| Formula | Space group | System | Theory | Remark | Electron affinity χ [eV] | lab value |
|---|---|---|---|---|---|---|
| HgP4 | P2_1/c, monoclinic | (010) face, 13.0 Å film | r2SCAN | - | 4.40 | - |
| Sb2STe2 | C2/m, monoclinic | two-dimensional structure, 2 layers | r2SCAN+D3(BJ) | - | 4.45 | - |
| beta-Si3N4 | P6_3/m, hexagonal | (0001) face, 5.8 Å film | HSE06 | - | 3.43 | Si3N4 (amorphous): electron affinity = 2 eV |
| YInN2 | I4_1/amd, tetragonal | (001) face, 11.6 Å film | LDA | - | 4.04 | - |
| Mg2CdZnO4 | P4mm | (110) surface, 4.4 Å film | PBE | - | 3.25 | - |
| GaAlO3 | R-3, rhombohedral | (11-20) face, 9.8 Å film | PW91 | - | 4.89 | - |
| Si5C | Imm2, orthorhombic | (100) face, 3.5 Å film | PBE | - | 4.32 | - |
| zinc blende CuBr | - | (110) face, 8.1 Å film | PBE | doubtful: this method may have relaxed the cell to another structure than the given one | 3.51 | - |
| Sb2SeTe2 | R3m, rhombohedral | two-dimensional structure, 2 layers | LDA | doubtful | 5.08 | - |
| ZnTe | F-43m | (110) surface, 6.4 Å film | HSE06 | - | 3.49 | ZnTe (F-43m): electron affinity = 3.5 eV (approximate value) |
| Pt3S2Se4 | C2/m, monoclinic | two-dimensional structure, 1 layer | LDA | - | 4.67 | - |
| Al3NPAs | P3m1, trigonal | (11-20) face, 3.7 Å film | HSEsol | - | 3.64 | - |
| Mg2SnSiN4 | I-4 | (100) surface, 11.8 Å film | r2SCAN+D3(BJ) | - | 5.15 | - |
| Al4N3P | P3m1, trigonal | (11-20) face, 8.2 Å film | r2SCAN | - | 3.19 | - |
| rutile HfO2 | - | (001) face, 8.0 Å film | LDA | - | 2.32 | HfO2 (phase not stated): electron affinity = 2.7 eV |
| wurtzite MgSe | P63mc | (10-10) surface, 11.0 Å film | PBE+D3(BJ) | - | 3.54 | - |